According to r2SCAN+rVV10, C8H16O4 (I4) has an electron eff. mass (ab plane) of 3.0 m_e and an electron effective mass along [001] of 1.3 m_e.

According to HSE06, InPuSn2Br8 (P2/m) has a calculated Eg^dir of 2.07 eV.

According to r2SCAN+U, LaBiMn2O6 (Pmc2_1) has a hole effective density of states (Nv) at 300 K of 1.4e+20 cm⁻³, a separation of the two highest valence bands in the VBM spin channel of 0.50 eV and an energy spacing ΔE between the α- and β-spin valence-band tops of 1.29 eV.

At the r2SCAN shifted to the HSE06 gap level, Hf2TiNi4Sb4 (I-42m) shows a calculated absorption edge offset above Eg of 0.60 eV, an energy at which direct absorption first reaches 10 per micrometre of 1.63 eV, a 589 nm absorption coefficient due to k-conserving transitions of 58 per μm and an ideal solar cell efficiency η (thickness L = 0.5 μm, direct absorption) of 15.5 %.

At the r2SCAN level, Tb3Os (Pnma) shows a ħω_p (intraband, unscreened) of 2.10 eV, a lowest-energy plasmon of 13.06 eV, a solar absorptance of an opaque sample of 44 %, a luminous transmittance of a 10 nm thick film of 22 %, a width of the hyperbolic region of 0.00 eV and a mean interband ε″ (800–2500 nm) of 38.

According to r2SCAN, CaZr2Pt2 (I4/mmm) has a Fermi-level density of states of 0.45 per eV per atom.

At the r2SCAN level, MgIr2Ge (Cmcm) shows a width of the hyperbolic region of 0.00 eV and a mean interband ε″ (800–2500 nm) of 26.

According to r2SCAN, MnPd2Zn (I4/mmm) has a formation energy per atom of -0.57 eV/atom.

According to r2SCAN, La2Ir3CuAs4 (P-4m2) has a La 5d PDOS at EF (states/eV/La atom) of 0.43, a La 4f PDOS at EF (states/eV/La atom) of 0.10, an Ir 5d PDOS at EF (states/eV/Ir atom) of 0.55, a Cu 3d PDOS at EF (states/eV/Cu atom) of 0.14, an As 4s PDOS at EF (states/eV/As atom) of 0.043 and an As 4p PDOS at EF (states/eV/As atom) of 0.28.

At the r2SCAN+rVV10 level, C15H14N4O4 (P-1) shows a carbon 2p occupation number per atom of 2.8, a DOS-weighted average of E − E_VBM over occupied C 2p states of -4.78 eV, a hydrogen 1s occupation number per atom of 0.7, a DOS-weighted average of E − E_VBM over occupied H 1s states of -5.62 eV, an oxygen 2p occupation number per atom of 4.4 and a DOS-weighted average of E − E_VBM over occupied O 2p states of -3.88 eV.

At the r2SCAN level, Zr2SnSb2 (P4/mbm) shows a Drude plasma frequency of 3.00 eV, a √⟨v_F²⟩ of 4.00 ×10⁵ m/s, a product of electrical resistivity ρ and carrier mean free path λ of 24.8 ×10⁻¹⁶ Ω m², a minimum plasma frequency of 2.66 eV, a largest principal plasma frequency of 3.57 eV and a product of resistivity and electron mean free path along the most favourable axis of 21.0 ×10⁻¹⁶ Ω m².

According to r2SCAN, Rb4Bi2O5 (Cm) has an electron DOS effective mass of 3.1 m_e, a CB effective density of states at 300 K of 1.4e+20 cm⁻³, a splitting between the lowest and second-lowest conduction bands of 0.45 eV, an effective mass (holes) of 9.7 m_e, a mdh* of 6.8 m_e and a hole effective density of states (Nv) at 300 K of 4.5e+20 cm⁻³.

At the r2SCAN level, SrMg11Zn (C2/m) shows a shear modulus μ of 25.5 GPa, an E of 62.4 GPa, a lateral contraction ratio ν of 0.22, a ρ of 2.26 g/cm3, a B of 37.5 GPa and an A^U of 0.21.

According to r2SCAN, half-Heusler MnPdSb has a D(EF) with spin-orbit interaction of 0.30 per eV per atom.

At the r2SCAN shifted to the HSE06 gap level, Ag2CuTaS4 (Pmn21) shows a calculated absorption edge offset above Eg of 0.37 eV, an energy at which direct absorption first reaches 10 per micrometre of 2.64 eV, a 589 nm absorption coefficient due to k-conserving transitions of 0.00 per μm and an ideal solar cell efficiency η (thickness L = 0.5 μm, direct absorption) of 10.0 %.

At the r2SCAN level, LiCu3MnS4 (P-43m) shows a copper 3d occupation number per atom of 9.6, an EF-referenced center of mass of the occupied Cu 3d partial DOS of -2.44 eV, a manganese 3d occupation number per atom of 5.5, an EF-referenced center of mass of the occupied Mn 3d partial DOS of -2.96 eV, a sulfur 3p occupation number per atom of 4.9 and an EF-referenced center of mass of the occupied S 3p partial DOS of -3.83 eV.